Calculated properties

At the CCSD(T)//ωB97X-D3(BJ) level, electron-impact ion-pair formation from gas-phase Ti(O)H2 giving rearranged TiH2⁺ and O⁻ (remark: not checked against measurements; some of this molecule's thresholds have a large triples correction) shows an Eth (thermochemical, 0 K) of 13.02 eV. According to r2SCAN on HSE06 geometries, the C_N-C_N associate in sinoite (Si2N2O) (charge +1, spin 1/2, about C1 symmetry, nucleus: N with 3 Si at 1.70 to 1.73 Å, 2.91 Å from the atom with the most spin) (remark: this charge is never the stable one; in a test radical the isotropic part was over 25% off the all-electron value) has a ¹⁴N isotropic hyperfine coupling constant of 1.22 MHz and a ¹⁴N anisotropic hyperfine constant b (A∥ = a + 2b) of 1.47 MHz. According to r2SCAN-D4//ωB97X-D3(BJ), gaseous Li(O2CH) (name: (formato)lithium) (remark: not checked against measurements; more diffuse functions might bind the anion more) has an adiabatic EA of 0.25 eV and an anion vertical electron detachment energy (VEDE) of 0.27 eV. At the optB88-vdW//rev-vdW-DF2 level, the reaction Al(C2H5)3Br* → Al(C2H5)3* + Br* on Al-terminated γ-TiAl(110) (remark: the same calculation in rev-vdW-DF2 missed its lab check) shows an activation energy (Ea) relative to the adsorbed reactant state of 0.43 eV. At the ωB97M-V//ωB97X-D3(BJ) level, the gas-phase ion-pair formation e⁻ + Al(NEtMe)2 → Al(NEtMe)⁺ + NEtMe⁻ + e⁻ (remark: not checked against measurements) shows an Eth (thermochemical, 0 K) of 8.84 eV. At the transition-state theory on optB88-vdW//r2SCAN+rVV10 level, the reaction O-H* + HfI4 → O-HfI3* + HI at a full inhibitor layer of bis(dimethylamino)dimethylsilane (bound by SiMe2(NMe2)2 + H* → SiC4H12N* + C2H7N; 1.7 per nm²), less one molecule per cell, on amorphous HfO2 surface bearing 6.7 OH groups per nm² (1.19 nm² surface unit cell, gas-phase pressure of 10 Pa) (remark: not checked against measurements; from a constrained structure, not a true saddle; one patch of a glass that a learned potential made; other bonds change too; the top may be a constrained point on the way into the layer; with estimated vibrations) shows a log10 of the backward rate constant (s⁻¹) at 250 °C of 1.3. According to r2SCAN-D4//ωB97X-D3(BJ), the gas-phase dissociative ionization e⁻ + TiCp2Me2 → TiCpMe2 + Cp⁺ + 2 e⁻ (remark: not checked against measurements) has an Eth (thermochemical, 0 K) of 11.39 eV. At the r2SCAN on r2SCAN+rVV10 geometries level, a surface Zn atom (bonded to 3 O, and to Cl of the adsorbate; 0.6 Å below the adsorbate-free surface's top heavy atom) beside intact adsorbed ZnCl2 on amorphous InGaZnO4 bearing 6.9 OH groups per square nanometer (surface coverage 0.86 nm⁻²) (remark: one small patch, and a learned potential made the glass; the surface is metastable, as it has a lower form; a bond of the surface opens) shows a Zn Bader charge (ground state) of 1.31 e and a Zn Bader charge (core-hole state, incl. hole charge) of 1.91 e. According to HSE06, yttrium-doped HfO2 in the polar Pca2_1 phase, Y on 18.8% of cation sites with compensating V_O on 4.69% of O sites (no applied stress, one SQS realization with cell contents Hf26Y6O61) (remark: not checked against measurements; the polar phase is strongly distorted) has a Hill bulk modulus, BH of 203 GPa and a GH of 91 GPa. According to RPBE on rescaled r2SCAN geometries, a free-standing 0.78 nm thick (001) film of MoSi2 [I4/mmm] (6 atomic layers, both faces Si-terminated and cut 1.29 Å above the next Mo layer, with 9.7 N atoms/nm² adsorbed in an ordered layer on the top face) (remark: this method missed its lab check on elements' work functions) has a work function Φ averaged over both faces of 4.49 eV. At the HSE06 on r2SCAN geometries level, a Zn atom (with a share of the trapped electrons; neighbours O at 1.93, 2.08 and 2.13 Å; nearest metal Zn at 2.46 Å; 1.64 Å from the defect) at an O vacancy holding one H (charge -1; as H on metal; the missing O was bonded to 1 In and 3 Zn; nearest metals Zn at 1.6 Å, Zn at 1.8 Å, In at 2.0 Å, Zn at 2.2 Å and Zn at 3.1 Å) in amorphous InGaZnO_x (In/Ga/Zn molar ratio 5/1/6) (remark: such values missed their lab check; a learned potential made the glass; it may ionize in a larger cell; metals trap two of the electrons, and in HSE06 such forms are almost never as stable as charge +1) shows a C_Q(⁶⁷Zn) of -18.0 MHz and an EFG asymmetry parameter η of 0.81. At the one-shot HSE06 on r2SCAN+rVV10 orbitals and geometries level, a vacuum-separated ZrO2 (011) slab containing 8 cation planes and constructed from the non-centrosymmetric orthorhombic structure (space group Pca2_1) (c as the polar axis, uptake of 4 H2O per surface in a 38 Å² cell) (remark: the same calculation in r2SCAN+rVV10 missed its lab check; includes the effect of the field from its faces' net charge; rough, as the bare film leaves this phase) shows a mean H2O uptake energy per molecule, relative to the adsorbate-free film (negative if downhill) of -0.815 eV.